First-principles data

| compound | space group | system | theory | remark | result | experiment |
|---|---|---|---|---|---|---|
| tetragonal Fe2PCl | P4mm, No. 99 | - | rev-vdW-DF2 | - | cell length a 3.438 Å; c-axis length 5.664 Å; D_calc 4.417 g cm⁻³; avg. NN distance r_NN 2.313 Å; average interlayer distance d 5.664 Å | - |
| rhombohedral AlInO3 | R3c, No. 161 | - | DFT (r2SCAN) | - | m_h* (harmonic average over directions) 2.822 m₀ | - |
| CaPbZrHfO6 | R3m | - | DFT (r2SCAN) | doubtful | effective mass of electrons 0.46 m₀ | - |
| orthorhombic ordered Ga0.5Al0.5P | Pmn2_1, No. 31 | (100) surface, 5.8 Å film | HSE06@PBE | - | ionisation energy 6.2 eV | - |
| rhombohedral Rh2O3 (rhodium(III) oxide) | R-3c, No. 167 | (0001) surface, 4.6 Å film | DFT-PBEsol | - | vacuum work function 4.9 eV | - |
| tetragonal RhPb2 | I4/mcm, No. 140 | (101) surface, 11.2 Å film | DFT-PBE | - | computed E_gap 0.0 eV | bulk RhPb2 (C16, I4/mcm): band gap 0 eV (a metal, no gap) |
| tetragonal CoAgAl2 | P4/mmm, No. 123 | neutral Co-on-Ag antisite defect (Co(Ag)), under -2.4% of biaxial strain in the (001) plane (on the ordered crystal's own axes), 32-atom cell | DFT-PBEsol | - | mean outward displacement of first-shell atoms from the defect site -0.068 Å; maximum host-atom displacement 0.083 Å | - |
| Zr2HfTiO8 | Immm | - | MACE-MPA-0 (machine-learned potential) | - | excess enthalpy over a mechanical mixture of Cmmm ZrTiO4 and Cmmm ZrHfO4 9.250 meV per atom | - |